Computed values

CuGaAs2Se2(010) surface (#8)
functional: r²SCAN
ionization energy: 4.9 eV

ice VIII (H2O), (101) facet
functional: r²SCAN
ionization energy: 8.3 eV

Cs5AuSn4 (I-4), (100) surface
functional: r²SCAN
ionization energy: 2.2 eV

Ba3LaMo3O12 (P-1), (001) surface
functional: r2SCAN+U
ionization energy: 3.0 eV